First-principles data

Crystal & Space group & Case & Functional & Remark & Result \\
\hline
SrCaBi6 & P4/mmm & - & MS1 & - & density of states within about 0.4 eV of the Fermi energy 0.512 states/eV per atom \\
W2TiMoSi4 & Pmm2 & neutral Si vacancy (next to 4 Mo, 6 Si and 2 W), 32-atom cell & BEEF-vdW & - & density of states within about 0.4 eV of the Fermi energy 0.567 states/eV per atom \\
Ca3Mg4La & P4/mmm & neutral Mg vacancy (next to 4 Ca and 4 La), 32-atom cell & mBEEF & - & density of states within about 0.4 eV of the Fermi energy 0.886 states/eV per atom \\
YAg$_{2}$Si$_{2}$ & I4/mmm & Sr atom occupying an Y lattice site (SrY), substitution level 1/5 & HSE06 & - & density of states within about 0.4 eV of the Fermi energy 0.197 states/eV per atom \\
Ti$_{5}$Mn$_{4}$Co & P4/mmm & - & r²SCAN & doubtful & density of states within about 0.4 eV of the Fermi energy 0.771 states/eV per atom; spin polarization near the Fermi level -55.30 %; maximum site-projected spin moment 2.051 μB \\
Y2NiAl4Si2 & I4/mmm & neutral Y vacancy, 36-atom cell & r2SCAN+rVV10 & - & density of states within about 0.4 eV of the Fermi energy 0.305 states/eV per atom \\
PtCu2Al2 & P3m1 & neutral Pt vacancy, 30-atom cell & PBEsol & - & density of states within about 0.4 eV of the Fermi energy 0.362 states/eV per atom \\
Ca$_{3}$LaPd$_{4}$ & P4/mmm & Sr atom occupying a La lattice site (SrLa), substitution level 1/4 & r2SCAN+SOC & - & density of states within about 0.4 eV of the Fermi energy 0.328 states/eV per atom \\
Sr$_{2}$Zn$_{3}$Ga$_{5}$ & P$\bar{4}$m2 & neutral Zn-site vacancy (VZn) (4-fold site), supercell of 30 atoms & HSE06 & - & density of states within about 0.4 eV of the Fermi energy 0.292 states/eV per atom \\
D022 NbAl$_{3}$ & - & In atom occupying an Al lattice site (InAl) (site 2 of 2), 6.67% In substitution & HSE06 & - & density of states within about 0.4 eV of the Fermi energy 0.134 states/eV per atom \\
Mn$_{5}$Si$_{3}$ & P6$_{3}$/mcm & Sb atom occupying a Si lattice site (SbSi), 8.33% Sb substitution & HSE06 & doubtful: the cell isn't fully relaxed & density of states within about 0.4 eV of the Fermi energy 0.345 states/eV per atom; spin polarization near the Fermi level -36.73 %; cell spin magnetic moment 66.35 μB; maximum site-projected spin moment 3.881 μB \\
TaSn$_{3}$SSe$_{7}$ & Pm & Bi atom occupying a Se lattice site (BiSe) (site 7 of 7), 7.14% Bi substitution & r2SCAN+D3(BJ) & - & density of states within about 0.4 eV of the Fermi energy 0.190 states/eV per atom \\
ZnSe$_{2}$ & Fm$\bar{3}$m & - & HSE06 & - & density of states within about 0.4 eV of the Fermi energy 0.489 states/eV per atom \\
TaNb$_{2}$MoS$_{8}$ & P$\bar{6}$m2 & Sc atom occupying a Ta lattice site (ScTa), substitution level 1/4 & rVV10 & - & density of states within about 0.4 eV of the Fermi energy 0.462 states/eV per atom; spin polarization near the Fermi level -4.13 %; maximum site-projected spin moment 0.220 μB \\
Sc$_{2}$C & P$\bar{3}$m1 & La atom occupying a Sc lattice site (LaSc), substitution level 1/18 & vdW-DF & - & density of states within about 0.4 eV of the Fermi energy 0.856 states/eV per atom \\
TiMnFe$_{4}$ & F$\bar{4}$3m & neutral Ti-site vacancy (VTi), supercell of 24 atoms & PBEsol & doubtful & density of states within about 0.4 eV of the Fermi energy 1.180 states/eV per atom; spin polarization near the Fermi level 20.08 %; cell spin magnetic moment 37.44 μB; maximum site-projected spin moment 3.206 μB \\